Within r2SCAN meta-GGA, an O atom (bonded to 2 In and 2 Zn; 2.49 Å from the defect) at an O vacancy holding one H (charge -1; as H on metal; the missing O was bonded to 3 In and 1 Zn; nearest metals In at 1.9 Å, In at 2.2 Å, In at 2.2 Å, In at 2.4 Å and Zn at 2.9 Å) in amorphous In-Ga-Zn oxide (In:Ga:Zn = 4:2:3) (remark: not checked against measurements; a learned potential made the glass; it may ionize in a larger cell; metals trap two of the electrons, and in HSE06 such forms are almost never as stable as charge +1; without the cell's charged background, about 0.2 eV higher per unit of positive charge; with the core hole its sign may differ) is found to have an initial-state O 1s core-level binding energy shift relative to the O average in the defect-free film of -0.60 eV and an initial-state ΔBE(O 1s) vs. the same atom without the defect of -0.09 eV.
MoO$_2$Br$_2$* → MoOBr$_2$* + O* on Mo(110) precovered with 3.6 Br/nm² (lateral cell area: 1.12 nm²) was studied in harmonic transition-state theory on optB88-vdW//rev-vdW-DF2 (remark: the same calculation in rev-vdW-DF2 missed its lab check on clean surfaces' barriers; the layer rearranges into a higher form than its reference, and a lower one may exist; it may split as it lands; may be too fast, as any rise to the separated fragments isn't counted), where its base-10 logarithm of the forward reaction rate constant in s⁻¹ at 200 °C equals 6.1, its base-10 logarithm of the forward reaction rate constant in s⁻¹ at 300 °C equals 7.3 and its base-10 logarithm of the forward reaction rate constant in s⁻¹ at 400 °C equals 8.1.
Sr-substituted anatase TiO$_2$ with 2 Sr on the Ti sublattice and 2 vacancies on the O sublattice per 8 f.u. (lowest-energy configuration found, zero stress) was studied in DFT (PBEsol) (remark: the same calculation in r2SCAN+rVV10 missed its lab check; the rutile cell is probably only metastable; the rutile cell is partly reconstructed; functionals give different forms of the rutile cell; the anatase cell is probably only metastable; the anatase cell is partly reconstructed; these methods wrongly put other TiO2 phases below rutile), where its energy with the rutile phase taken as zero equals -100.9 meV per formula unit.
An O atom (neighbours Ga at 1.82 Å (which has 4 O), Zn at 2.01 Å (4 O), In at 2.06 Å (4 O); 2.95 Å from the defect) at an O vacancy (charge +1; the missing O was bonded to 3 In and 1 Ga; nearest metals In at 2.1 Å, In at 2.2 Å, In at 2.3 Å, Ga at 2.3 Å and Ga at 3.3 Å) in amorphous InGaZnO4 was studied in LAK on r2SCAN geometries (remark: a learned potential made the glass; it may ionize in a larger cell; this form is never the stable one in HSE06), where its spin-up minus spin-down s-electron count in the atomic PAW sphere equals 0.004 electrons and its p contribution to the atom's net spin in its projector augmented-wave (PAW) sphere equals 0.045 electrons.
Within r2SCAN meta-GGA, monoclinic (P21/c) Hf0.5Zr0.5O2 with Ge on 3.12% of the cation sites and Ti on 3.12% of the cation sites (stress-free, one quasi-random Hf15Zr15GeTiO64 cell) (remark: not checked against measurements) is found to have a calculated E$_{gap}$ (counting any defect levels) of 3.42 eV.
Within PBEsol on HSE06 geometries, a Nb dopant on a Si site in alpha-quartz silica (charge -1, spin 1, about C2 symmetry, nucleus: Nb with 4 O at 1.97 to 2.02 Å, part of the defect and with the most spin) is found to have a net spin within the atom's Voronoi cell of 1.435 electrons.
Ir deposition on an Ir(111) substrate by thermal ALD with sequential exposures to Ir(C5H7O2)(CO)$_2$ and NH$_3$ (doses: 10 Pa for 2 s then 100 Pa for 10 s, with 5 s purges, acac: acetylacetonate) was studied in a mean-field microkinetic model on rev-vdW-DF2 (worse than guessing on published processes) (remark: this model missed its lab check; the model has no sink for the precursor's carbon, so any that stays limits growth; no growth of Ir, with solid C favoured; that may be false, as this functional puts deposition too far uphill), where its net Ir loading per cycle at T = 100 °C equals 0.00 atoms/nm² and its net Ir loading per cycle at T = 200 °C equals 0.00 atoms/nm².
gaseous Si(NH2)3 (name: triamidosilicon) was studied in binary-encounter-Bethe (BEB) theory on Hartree-Fock orbitals with an ωB97M-V threshold (remark: not checked against measurements), where its total EI cross section (50 eV) equals 10.4 Å², its total EI cross section (70 eV) equals 11.0 Å², its total EI cross section (100 eV) equals 10.6 Å², its total EI cross section (200 eV) equals 8.45 Å², its total EI cross section (500 eV) equals 4.95 Å² and its total EI cross section (1000 eV) equals 3.00 Å².
Within r2SCAN meta-GGA, substitutional N on the O site in amorphous In-Ga-O (In:Ga = 1:5) (charge 0, bonds r(Ga–N) = 1.87 Å and 1.89 Å, r(In–N) = 2.14 Å) (remark: a learned potential made the glass) is found to have an atoms-in-molecules (AIM) charge on that nitrogen atom of -1.13 e.
Within PBEsol + Boltzmann transport with a constant mean free path, Ti2SnC MAX phase in P63/mmc (r2SCAN structure) (remark: the same calculation in r2SCAN missed its lab check; so anisotropic that a polycrystal's value can lie far from the mean) is found to have a weak-field ordinary Hall coefficient at 295 K with the magnetic field along the a axis of -1.90 ×10⁻¹⁰ m³/C, an initial slope dρ_H/dB of the ordinary Hall resistivity at 295 K for B ∥ c (negative if electron-like) of -1.19 ×10⁻¹⁰ m³/C and a direction-averaged initial slope dρ_H/dB of the ordinary Hall resistivity at 295 K (negative if electron-like) of -1.66 ×10⁻¹⁰ m³/C.
Within optB88-vdW on rev-vdW-DF2 geometries, an ordered monolayer of the phosphonic acid C4H11O3P (R-PO(OH)2 → RPO3H* + ½ H2, R = butyl) on bare Co(0001) (3.81 molecules per nm², 1 per cell) (remark: not checked against measurements) is found to have a reaction energy per molecule relative to the uncoated surface and gas-phase molecules (negative = favorable) of -2.14 eV.
Within DD-PBE0 on HSE06 geometries, a Zr vacancy in zirconium silicate in I4$_1$/amd (charge -3, spin 1/2, about Cs symmetry, nucleus: Si with 4 O at 1.58 to 1.66 Å, 3.24 Å from the atom with the most spin) (remark: this charge is never the stable one; the state is in doubt) is found to have a net spin within the atom's Voronoi cell of 0.000 electrons.